* zinc-blende GaAs (space group F-43m), Fe on Ga's site, neutral, 5 unpaired electrons, 1e20 defects/cm³: HSE06 (partly with r²SCAN force constants) + T-matrix and Boltzmann transport (remark: the same calculation in r2SCAN missed its lab check; leaves out scattering by the defect's spin or reorientation; the change in the bonds probably reaches beyond the atoms calculated) mean phonon-defect scattering rate from the force-constant change alone (0.5 THz) 0.019 ns⁻¹, mean phonon-defect scattering rate from the force-constant change alone (1 THz) 0.35 ns⁻¹, mean phonon-defect scattering rate from the force-constant change alone (1.5 THz) 2.4 ns⁻¹, mean phonon-defect scattering rate from the force-constant change alone (2 THz) 15 ns⁻¹, mean phonon-defect scattering rate from the force-constant change alone (3 THz) 17 ns⁻¹, mean phonon-defect scattering rate from the force-constant change alone (4 THz) 3.0 ns⁻¹
* zinc-blende Ge0.5Si0.5, germanium-site iron (Fe_Ge), ordered structure, neutral charge state, defect concentration 1×10²⁰ cm⁻³: PBEsol (partly with r²SCAN force constants) + T-matrix and Boltzmann transport (remark: the same calculation in r2SCAN missed its lab check; from a small supercell, whose images affect the defect strongly; the real, disordered material conducts heat much less well) mean phonon-defect scattering rate from the force-constant change alone (0.5 THz) 0.021 ns⁻¹, mean phonon-defect scattering rate from the force-constant change alone (1 THz) 0.33 ns⁻¹, mean phonon-defect scattering rate from the force-constant change alone (1.5 THz) 1.8 ns⁻¹, mean phonon-defect scattering rate from the force-constant change alone (2 THz) 7.3 ns⁻¹, mean phonon-defect scattering rate from the force-constant change alone (3 THz) 51 ns⁻¹, mean phonon-defect scattering rate from the force-constant change alone (4 THz) 51 ns⁻¹
* zinc-blende InP (space group F-43m), Si on P's site, charge -1, no free-carrier scattering, 1e20 defects/cm³: HSE06 (partly with r²SCAN force constants) + T-matrix and Boltzmann transport (remark: the same calculation in r2SCAN missed its lab check on dopants that give free carriers; the defect's scattering is probably a little low; the change in the bonds probably reaches beyond the atoms calculated) mean phonon-defect scattering rate from the force-constant change alone (0.5 THz) 0.0039 ns⁻¹, mean phonon-defect scattering rate from the force-constant change alone (1 THz) 0.091 ns⁻¹, mean phonon-defect scattering rate from the force-constant change alone (1.5 THz) 1.6 ns⁻¹, mean phonon-defect scattering rate from the force-constant change alone (2 THz) 18 ns⁻¹, mean phonon-defect scattering rate from the force-constant change alone (3 THz) 18 ns⁻¹
* wurtzite zinc monoxide, zinc-site molybdenum (Mo_Zn), N_defect = 1e20 cm^-3, charge state +4, free-carrier scattering omitted: PBEsol (partly with r²SCAN force constants) + T-matrix and Boltzmann transport (remark: the same calculation in r2SCAN missed its lab check on dopants that give free carriers; the defect's scattering is probably a little low; the change in the bonds probably reaches beyond the atoms calculated; the longest shear waves are probably too slow; rough, as a distortion around the defect is nearly unstable) mean phonon-defect scattering rate from the force-constant change alone (0.5 THz) 0.62 ns⁻¹, mean phonon-defect scattering rate from the force-constant change alone (1 THz) 6.8 ns⁻¹
* cubic boron nitride, boron-site phosphorus (P_B), q = +1, S = 1/2, n_def = 1 × 10²⁰ cm⁻³, no scattering by free electrons or holes: r²SCAN + T-matrix and Boltzmann transport (remark: this method missed its lab check on dopants that give free carriers; the defect's scattering is probably a little low; leaves out scattering by the defect's spin or reorientation) mean phonon-defect scattering rate from the force-constant change alone (3 THz) 0.046 ns⁻¹, mean phonon-defect scattering rate from the force-constant change alone (4 THz) 0.15 ns⁻¹, mean phonon-defect scattering rate from the force-constant change alone (6 THz) 0.84 ns⁻¹, mean phonon-defect scattering rate from the force-constant change alone (8 THz) 3.1 ns⁻¹, mean phonon-defect scattering rate from the force-constant change alone (12 THz) 27 ns⁻¹, mean phonon-defect scattering rate from the force-constant change alone (16 THz) 77 ns⁻¹
* 4H-carborundum (space group No. 186), silicon-site titanium (Ti_Si), 4H, Si(k) site, neutral charge state, defect concentration 1×10²⁰ cm⁻³: PBEsol (partly with r²SCAN force constants) + T-matrix and Boltzmann transport (remark: the same calculation in r2SCAN missed its lab check; from a small supercell, whose images affect the defect strongly) mean phonon-defect scattering rate from the force-constant change alone (2 THz) 0.21 ns⁻¹, mean phonon-defect scattering rate from the force-constant change alone (3 THz) 1.1 ns⁻¹, mean phonon-defect scattering rate from the force-constant change alone (4 THz) 3.7 ns⁻¹, mean phonon-defect scattering rate from the force-constant change alone (6 THz) 36 ns⁻¹, mean phonon-defect scattering rate from the force-constant change alone (8 THz) 87 ns⁻¹, mean phonon-defect scattering rate from the force-constant change alone (12 THz) 30 ns⁻¹
* wurtzite aluminium nitride (space group No. 186), nitrogen-site carbon (C_N), N_defect = 1e20 cm^-3, charge state -1, free-carrier scattering omitted: PBEsol (partly with r²SCAN force constants) + T-matrix and Boltzmann transport (remark: the same calculation in r2SCAN missed its lab check on dopants that give free carriers; the defect's scattering is probably a little low; the change in the bonds probably reaches beyond the atoms calculated) mean phonon-defect scattering rate from the force-constant change alone (2 THz) 0.067 ns⁻¹, mean phonon-defect scattering rate from the force-constant change alone (3 THz) 0.43 ns⁻¹, mean phonon-defect scattering rate from the force-constant change alone (4 THz) 1.6 ns⁻¹, mean phonon-defect scattering rate from the force-constant change alone (6 THz) 22 ns⁻¹, mean phonon-defect scattering rate from the force-constant change alone (8 THz) 22 ns⁻¹, mean phonon-defect scattering rate from the force-constant change alone (12 THz) 12 ns⁻¹
* cubic diamond (carbon), molybdenum interstitial (Mo_i), uncharged defects, concentration 1×10^20 cm^-3: r²SCAN + T-matrix and Boltzmann transport (remark: this method missed its lab check) mean phonon-defect scattering rate from the force-constant change alone (4 THz) 0.36 ns⁻¹, mean phonon-defect scattering rate from the force-constant change alone (6 THz) 1.9 ns⁻¹, mean phonon-defect scattering rate from the force-constant change alone (8 THz) 6.2 ns⁻¹, mean phonon-defect scattering rate from the force-constant change alone (12 THz) 41 ns⁻¹, mean phonon-defect scattering rate from the force-constant change alone (16 THz) 200 ns⁻¹, mean phonon-defect scattering rate from the force-constant change alone (24 THz) 160 ns⁻¹